r2SCAN molecular dynamics gives the recoil ejection of Cl from the surface of HCl-modified Si(100) (0.8 HCl nm⁻² added to the bare p(2×2) buckled-dimer surface) (individual trajectory of chlorine recoiling perpendicularly outward from the very top of the slab, initial kinetic energy 5.064 eV, 1 Cl–Si bond to the surface, 0 K, 1.18 nm² cell) a chlorine height increase Δh at 10.14 fs of 0.51 angstrom, a chlorine height increase Δh at 22.36 fs of 1.04 angstrom, a chlorine height increase Δh at 35.56 fs of 1.52 angstrom, a chlorine height increase Δh at 53.16 fs of 2.02 angstrom and a chlorine height increase Δh at 75.16 fs of 2.52 angstrom.